Calculated properties

Calculations on AcCl<sub>3</sub> [P6<sub>3</sub>/m, No. 176] with r2SCAN+rVV10 yield a m<sub>e</sub>* in the ab plane of 0.79 m_0 and an electron effective mass along [001] of 1.1 m_0.
With r²SCAN, we obtain for Pr<sub>4</sub>(SeO<sub>3</sub>)<sub>2</sub>(SeO<sub>4</sub>)F<sub>6</sub> [C2/c, No. 15] an electron effective mass m<sub>e</sub>* along the b direction of 1.6 m_0 and an electron effective mass along [001] of 1.8 m_0.
With r2SCAN+rVV10, we obtain for orthorhombic F2I2Os [Cmmm, No. 65] an electron effective mass m<sub>e</sub>* along the b direction of 1.4 m_0, an electron effective mass m<sub>e</sub>* along the a direction of 4.5 m_0 and an electron effective mass along [001] of 21 m_0.
Calculations on C<sub>14</sub>H<sub>10</sub>BrN<sub>3</sub>O<sub>3</sub>S [P-1, No. 2] with r2SCAN+rVV10 yield an effective mass m<sub>n</sub>* for electrons 13° away from [1−10] of 2.6 m_0, a m<sub>n</sub>* at 27° to the bc-plane normal of 8.8 m_0 and a conduction-band effective mass at 2° from the c axis of 37 m_0.
With r2SCAN+rVV10, we obtain for C<sub>10</sub>H<sub>8</sub>ClN<sub>3</sub>O<sub>4</sub> [P2<sub>1</sub>, No. 4] an electron effective mass m<sub>e</sub>* along the b direction of 3.6 m_0 and an electron effective mass m<sub>e</sub>* along the a direction of 8.0 m_0.
Calculations on KCaErCl<sub>6</sub> [P-31c, No. 163] with r2SCAN+rVV10 yield a m<sub>e</sub>* in the ab plane of 2.3 m_0 and an electron effective mass along [001] of 7.5 m_0.
Calculations on Zn2I3Br [Pmm2] with r2SCAN+rVV10 yield an electron effective mass m<sub>e</sub>* along the b direction of 0.27 m_0, an electron effective mass m<sub>e</sub>* along the a direction of 0.27 m_0 and an electron effective mass along [001] of 0.32 m_0.
With r2SCAN+rVV10, we obtain for TlYBr<sub>4</sub> [C2/m, No. 12] an electron effective mass m<sub>e</sub>* along the b direction of 0.43 m_0 and an electron effective mass m<sub>e</sub>* along the a direction of 1.2 m_0.
Calculations on RbLiReCl<sub>6</sub> [P-31c, No. 163] with r2SCAN+rVV10 yield a m<sub>e</sub>* in the ab plane of 11 m_0 and an electron effective mass along [001] of 32 m_0.
With r2SCAN+rVV10, we obtain for C<sub>8</sub>H<sub>12</sub>O<sub>4</sub> [P-1, No. 2] an electron effective mass along a direction 23° from [100] of 4.2 m_0, an effective mass m<sub>n</sub>* for electrons 15° away from [10−1] of 8.7 m_0 and an effective mass of electrons (16° from the normal to the a–c plane) of 37 m_0.
Calculations on C6H12CuN6O10 [P-1] with r2SCAN+rVV10 yield an electron effective mass along a direction 6° from [100] of 31 m_0.
With r2SCAN+U+rVV10, we obtain for Rb<sub>3</sub>KVCl<sub>6</sub> [R-3c, No. 167] a m<sub>e</sub>* in the ab plane of 12 m_0 and an electron effective mass along [001] of 11 m_0.
Calculations on MnInAlS4 [I-4] with r²SCAN yield a m<sub>e</sub>* in the ab plane of 1.1 m_0 and an electron effective mass along [001] of 0.96 m_0.
Calculations on LuAg<sub>5</sub>F<sub>8</sub> [I-4, No. 82] with r²SCAN yield a m<sub>e</sub>* in the ab plane of 0.51 m_0 and an electron effective mass along [001] of 0.45 m_0.
With r²SCAN, we obtain for FrMgGaF<sub>6</sub> [Imma, No. 74] an electron effective mass m<sub>e</sub>* along the b direction of 0.48 m_0, an electron effective mass m<sub>e</sub>* along the a direction of 0.49 m_0 and an electron effective mass along [001] of 0.50 m_0.
With r²SCAN, we obtain for CuPtGaO<sub>4</sub> [Imma, No. 74] an electron effective mass m<sub>e</sub>* along the a direction of 0.53 m_0, an electron effective mass along [001] of 0.62 m_0 and an electron effective mass m<sub>e</sub>* along the b direction of 0.93 m_0.
With r2SCAN+rVV10, we obtain for C<sub>6</sub>H<sub>9</sub>N<sub>3</sub>OS [P2<sub>1</sub>/c, No. 14] an electron effective mass m<sub>e</sub>* at 5° from the (001) normal of 2.3 m_0, an electron effective mass along a direction 5° from [100] of 5.8 m_0 and an electron effective mass m<sub>e</sub>* along the b direction of 6.0 m_0.
With r²SCAN, we obtain for BaCa<sub>2</sub>ZnO<sub>4</sub> [Cmcm, No. 63] an electron effective mass m<sub>e</sub>* along the a direction of 0.35 m_0, an electron effective mass m<sub>e</sub>* along the b direction of 1.2 m_0 and an electron effective mass along [001] of 1.3 m_0.
With r2SCAN+rVV10, we obtain for C<sub>12</sub>H<sub>13</sub>O<sub>9</sub>Rb [P-1, No. 2] an effective mass m<sub>n</sub>* for electrons 12° away from [10−1] of 4.0 m_0 and an effective mass m<sub>n</sub>* for electrons 6° away from [101] of 25 m_0.
Calculations on monoclinic Au2K2Te4U [C2/m, No. 12] with r2SCAN+rVV10 yield an electron effective mass m<sub>e</sub>* along the b direction of 2.6 m_0 and an electron effective mass m<sub>e</sub>* along the a direction of 13 m_0.
Calculations on NaBe<sub>2</sub>InF<sub>8</sub> [C2/m, No. 12] with r²SCAN yield an electron effective mass m<sub>e</sub>* along the b direction of 0.75 m_0, an electron effective mass along a direction 3° from [100] of 0.81 m_0 and an electron effective mass m<sub>e</sub>* at 3° from the (001) normal of 1.2 m_0.
With r²SCAN, we obtain for CsRb3Zn2H8 [P-3m1] a m<sub>e</sub>* in the ab plane of 0.84 m_0 and an electron effective mass along [001] of 0.63 m_0.
With r²SCAN, we obtain for BaLaScO<sub>4</sub> [I4mm, No. 107] a m<sub>e</sub>* in the ab plane of 0.60 m_0 and an electron effective mass along [001] of 0.93 m_0.
With r²SCAN, we obtain for BaAl<sub>4</sub>O<sub>7</sub> [Pnma, No. 62] an electron effective mass m<sub>e</sub>* along the b direction of 0.41 m_0, an electron effective mass m<sub>e</sub>* along the a direction of 0.43 m_0 and an electron effective mass along [001] of 0.45 m_0.